First-principles data

When electrons in LiSrAs (space group Pnma) is calculated with HSE06 + SOC, the thermoelectric power at 600 K and a carrier density of 1e+18 cm⁻³ is -575 μV K⁻¹, the thermoelectric power at 600 K and a carrier density of 1e+19 cm⁻³ is -380 μV K⁻¹, the thermoelectric power at 600 K and a carrier density of 1e+20 cm⁻³ is -208 μV K⁻¹ and the thermoelectric power at 600 K and a carrier density of 1e+21 cm⁻³ is -86 μV K⁻¹.
When electrons in GeB3 (space group Imma) is calculated with r2SCAN + SOC, the thermoelectric power at 600 K and a carrier density of 1e+18 cm⁻³ is -621 μV K⁻¹, the thermoelectric power at 600 K and a carrier density of 1e+19 cm⁻³ is -423 μV K⁻¹, the thermoelectric power at 600 K and a carrier density of 1e+20 cm⁻³ is -228 μV K⁻¹ and the thermoelectric power at 600 K and a carrier density of 1e+21 cm⁻³ is -61 μV K⁻¹.